First-principles data

We ran r2SCAN meta-GGA on an O atom (bonded to 2 In and 1 Ga; 2.78 Å from the defect) at an O vacancy (charge +2; the missing O was bonded to 2 In and 2 Ga; nearest metals In at 2.3 Å, Ga at 2.5 Å, In at 2.6 Å, Ga at 3.0 Å and Ga at 3.3 Å) in low-density amorphous InGaZnO$_{4}$ (5.53 g/cm³) (remark: such values missed their lab check; a learned potential made the glass) and found that its ¹⁷O quadrupole coupling constant (C_Q) is 5.62 MHz and its electric field gradient asymmetry parameter is 0.77.